Crystal  Space group  Theory  Result
Na3Cu3O4  C2/m  r²SCAN+U  formation energy from the elements -1.1 eV/atom
Li3Mn(CO3)2(O2)  P-1  r²SCAN+U  largest site-resolved magnetic moment 3.41 μ_B; saturation magnetic polarisation Js 0.00 T; energy change from FM to the most stable non-FM ordering -1 meV per magnetic atom
Lu4O5  I212121  DFT (r2SCAN)  mass density 9.32 g/cm^3; decomposition energy (negative if stable) 59 meV/atom; cohesive energy of the solid 7.02 eV/atom
SrMn2Ge  P63/mmc  DFT (r2SCAN)  formation energy from the elements -0.2 eV/atom
antiperovskite Ni3InN  -  DFT (r2SCAN)  shear modulus 72 GPa; Young's modulus E 194 GPa
Th3Ga2S2  Immm  the RPA on the bulk modulus (on r²SCAN's orbitals)  bulk modulus in the random-phase approximation 95 GPa
antiperovskite Mn3HgN  -  DFT (r2SCAN)  mass density 9.14 g/cm^3; decomposition energy (negative if stable) -28 meV/atom; cohesive energy of the solid 3.32 eV/atom; density of states at the Fermi energy 0.52 per eV per atom
Ca5CAs2  P21/c  r²SCAN+rVV10  atomic volume 25 Å³ per atom